Ti_Zn-doped Zn<sub>2</sub>SnO<sub>4</sub> (P<sub>4122</sub>) at 6.25% site fraction, 1.5×10²¹ Ti/cm³, ordered neutral dopants, site CN = 6 (O neighbors), undoped-host lattice (r2SCAN), site sym. 2, w/o SOC
functional: r2SCAN
remark: the same calculation in HSE06 missed its lab check
optical effective mass of the electrons: 0.501 m_e
unscreened plasma energy: 2.06 eV

Sb_Zn-doped Zn<sub>2</sub>SnO<sub>4</sub> (P<sub>4122</sub>) at 6.25% site fraction, 1.5×10²¹ Sb/cm³, ordered neutral dopants, site CN = 4 (O neighbors), undoped-host lattice (r2SCAN), site sym. 2, w/o SOC
functional: LAK on r2SCAN geometries
remark: the same calculation in HSE06 missed its lab check
optical effective mass of the electrons: 0.535 m_e
unscreened plasma energy: 1.99 eV

In2O3 (Ia-3) with Sb on 1.56% of the In sites (4.8×10²⁰ cm⁻³), periodic array of neutral dopants, site beside 6 O, at the undoped r2SCAN lattice, no spin-orbit coupling
functional: LAK on r2SCAN geometries
remark: the same calculation in HSE06 missed its lab check
optical effective mass of the electrons: 0.384 m_e
unscreened plasma energy: 1.85 eV

P63mc GaN containing 1.2×10²¹ cm⁻³ of Cl_N substitutional defects (2.78% of N sites), neutral dopants in a periodic supercell, undoped r2SCAN lattice parameters, without SOC
functional: LAK on r2SCAN geometries
remark: the same calculation in HSE06 missed its lab check
optical effective mass of the electrons: 0.636 m_e
unscreened plasma energy: 2.30 eV

bromine-doped γ-InSe, R3m, with Br substituting for 3.12% of the Se atoms (5.3×10²⁰ /cm³), bulk layered crystal, neutral dopants (q = 0) in a periodic array, site coordinated by 3 In in the higher-z half of its layer, cell vectors fixed at the undoped r2SCAN+rVV10 lattice, site symmetry 3m, no spin-orbit interaction
functional: HSE06 on r2SCAN+rVV10 geometries
remark: this method missed its lab check; another form is close in energy, and other methods may prefer it; the sampled k-points may miss some valleys
optical effective mass of the electrons: 0.337 m_e
unscreened plasma energy: 1.47 eV

AlP (F-43m) with Te on 3.12% of the P sites (7.6×10²⁰ cm⁻³), periodic array of neutral dopants, at the undoped r2SCAN lattice, no spin-orbit coupling
functional: HSE06 on r2SCAN geometries
remark: this method missed its lab check
optical effective mass of the electrons: 0.393 m_e
unscreened plasma energy: 1.63 eV